We ran HSE06 on a neutral vacancy on the La sublattice (VLa) in tetragonal Ca1 La1 Rh2 [P4/mmm, no. 123] (cell size N<sub>atoms</sub> = 32) and found that its density of states within about 0.4 eV of the Fermi level is 0.363 states/eV per atom.
We ran PBEsol on La2TiZnBiAsO2 [I212121] and found that its calculated band gap is 0.0 eV.
We ran r2SCAN on C incorporated on the N sublattice (CN) (site 5 of 8) in trigonal Cr1 Mo2 N4 W1 [P3m1, no. 156] (with 12.5% carbon) and found that its lattice constant a is 2.814 Å, its lattice constant c is 22.37 Å, its mean distance from the doped site to its 6 nearest neighbours is 2.056 Å and its change in volume per atom is 0.268 %.
When Cr incorporated on the Cu sublattice (CrCu) in chalcopyrite CuBSe<sub>2</sub> [I-42d, no. 122] (1/8 substitution) is calculated with PBEsol, the calculated widest gap near the Fermi level is 0.559 eV and the calculated gap between filled and empty levels is 0.559 eV.
When Co incorporated on the Mn sublattice (CoMn) in θ-manganese mononitride [I4/mmm, no. 139] (1/16 substitution) is calculated with PBEsol, the substitution energy is 1.3 eV.
When BaSr2V2O8 [R3m] is calculated with PBEsol, the volume is 15 Å³/atom.
We ran MACE-MPA-0 (machine-learned potential) on cubic F6 Mo1 Sr1 [Fm-3m, no. 225] and found that its lowest optical phonon at the zone centre (negative if imaginary) is 24.12 cm⁻¹.
We ran rev-vdW-DF2 on monoclinic bismuth disulfide [C2/m, no. 12] and found that its volume is 24 Å³/atom.
When rhombohedral potassium hexafluoroosmate(V) [R-3, no. 148] is calculated with HSE06, the largest spin moment on one atom is 1.511 μB.
When a freestanding sheet of monoclinic Ge1 S3 Sn1 [P2<sub>1</sub>/c, no. 14] (2L) is calculated with r2SCAN+rVV10, the ionization potential is 5.7 eV.
When the (10-10) surface of Zn6Se5Te [P31m] (18.1 Å film) is calculated with PBEsol+D3, the calculated band gap is 1.5 eV.
We ran HISS+SOC on tetragonal Al1 Ga1 Sb2 [I-42d, no. 122] and found that its calculated smallest direct gap is 1.618 eV.
We ran SOGGA on Ru incorporated on the Cu sublattice (RuCu) in spinel GeCu<sub>2</sub>O<sub>4</sub> [I4<sub>1</sub>/amd, no. 141] (1/8 substitution) (remark: doubtful: the moment doesn't fit the electron count, so bands are partly filled on this k-mesh) and found that its calculated gap between filled and empty levels is 0.000 eV.
When hexagonal Cu1 La1 Ni4 [P-6m2, no. 187] is calculated with PBEsol, the density of states within about 0.4 eV of the Fermi level is 0.993 states/eV per atom, the spin polarisation near the Fermi level is -14.37 % and the largest spin moment on one atom is 0.158 μB.
We ran r2SCAN on a neutral vacancy on the Sr sublattice (VSr) in tetragonal Ag1 Al4 Pt3 Sr2 [P-4m2, no. 115] (30-atom host supercell, chemical potentials taken from the elemental phases) and found that its formation energy is 3.1 eV.
We ran PBEsol on a (110)-oriented slab of Ag1 Cu1 Hf1 In1 (≈14-Å-thick layer) and found that its lattice constant a is 4.603 Å, its lattice constant b is 6.510 Å, its mean distance to the nearest neighbour is 2.731 Å and its height between the outermost atoms is 12.81 Å.
When tetragonal Cu1 Ni1 Ru2 [P4/mmm, no. 123] is calculated with r2SCAN, the lattice constant a is 2.561 Å, the lattice constant c is 7.543 Å, the density is 10.88 g/cm³, the mean distance to the nearest neighbour is 2.561 Å and the shortest distance between two atoms is 2.561 Å.
When monoclinic F5 Li2 Mn1 [C2/c, no. 15] is calculated with DD-r2SCANH, the calculated widest gap near the Fermi level is 7.601 eV, the calculated gap between filled and empty levels is 7.601 eV and the largest spin moment on one atom is 3.537 μB.
We ran PBEsol+DMFT on a (11-20)-oriented rhombohedral Mg1 N2 Ti1 surface [R-3m, no. 166] (7.5 Å slab) and found that its calculated band gap is 1.0 eV.
We ran r2SCAN on a neutral vacancy on the Pd sublattice (VPd) (next to 2 Au, 8 Pd and 2 Sn) in orthorhombic Au1 Pd8 Sn2 [Immm, no. 71] (33-atom host supercell, chemical potentials taken from the elemental phases) and found that its formation energy is 1.0 eV.
When tetragonal C1 Mo8 P3 [P422, no. 89] is calculated with PET-OMat-S (machine-learned potential), the volume is 14 Å³/atom.
When tetragonal Cd1 S1 Se4 Zn4 [I-4m2, no. 119] is calculated with PBEsol, the volume is 23 Å³/atom.
When neutral Sc on the Zn site (ScZn) in tetragonal Ga1 Sc1 Zn2 [P4/mmm, no. 123] (32-atom host supercell, chemical potentials taken from the elemental phases) is calculated with PBEsol, the formation energy is 0.2 eV.
We ran HSE06 on Mn incorporated on the Ru sublattice (MnRu) in tetragonal ruthenium dioxide [P4<sub>2</sub>/mnm, no. 136] (1/8 substitution) (remark: doubtful: the cells may be in different spin or electronic states, so their differences needn't come from the stated change) and found that its substitution energy is -4.0 eV.
When rhombohedral Bi2 Cs5 Cu1 [R-3m, no. 166] is calculated with MACE-MPA-0 (machine-learned potential), the shear modulus (Hill average) is 4.96 GPa, the Young's modulus (Hill average) is 13.19 GPa, the elastic constant C11 is 21.79 GPa, the elastic constant C12 is 8.77 GPa, the elastic constant C13 is 5.69 GPa and the elastic constant C33 is 32.79 GPa.
We ran r2SCAN+D3(BJ) on monoclinic Br5 Hf1 I1 Ti1 [Cm, no. 8] (remark: doubtful: the cell and its end members may not have kept one structure) and found that its energy of mixing from Ti2Br5I and Hf2Br5I in the Amm2 structure is -44.87 meV/atom.
When Ga substituting for Ge (site 3 of 5) in SnGe5S3Te3 [P1] (1 in 10) is calculated with PET-OMat-S (machine-learned potential), the substitution energy is -0.3 eV.
We ran PBEsol on BeZnS2 [Cm] (remark: without LO-TO splitting) and found that its highest zone-center phonon is 567 cm-1.
We ran r2SCAN on a neutral native La interstitial (La<sub>i</sub>) in hexagonal La1 Sn6 Ta6 [P6/mmm, no. 191] (26-atom host supercell, chemical potentials taken from the elemental phases) and found that its formation energy is 2.8 eV.
We ran TASK on a (001)-oriented cubic barium hexafluorosilicate surface [Fm-3m, no. 225] (12.8 Å slab) and found that its ionization potential is 8.7 eV.
When N incorporated on the O sublattice (NO) (site 2 of 2) in rhombohedral Gd3 O6 Y1 [R-3, no. 148] (with 4.17% nitrogen) is calculated with PBEsol (remark: doubtful), the net spin moment of the cell is 83 μB and the largest spin moment on one atom is 6.847 μB.
We ran r2SCAN on monoclinic aluminum niobate [C2/c, no. 15] and found that its volume is 9 Å³/atom.